Crystal	Symmetry	Case	Method	Result
Hf3Zr2S10	-	sheet, +1.5% uniaxial strain along a shortest lattice vector	DFT-PBE	valence band maximum below the vacuum level 6.43 eV
HfSe2	-	2D form	DFT-PBEsol	theoretical bandgap energy 0.44 eV
Ag2In	P63/mmc	-	revPBE	average volume per atom 20.7 Å^3/atom
Ti3MoRuCo	P4mm	(001) plane strained biaxially by -0.5%	DFT-PBE	net spin moment 0.05 μ_B/atom